Calculated properties

Compound, Symmetry, Theory, Remark, Result
tetragonal MgGeSe2, P4mm, rVV10, -, density 4.027 g/cm³; mean distance to the nearest neighbour 2.656 Å; lattice constant a 5.086 Å; lattice constant c 4.064 Å; mean distance from the Mg site to its 4 nearest neighbours 2.607 Å
Mn2STe, P3m1, r2SCAN, not the ground state, volume 27 Å³/atom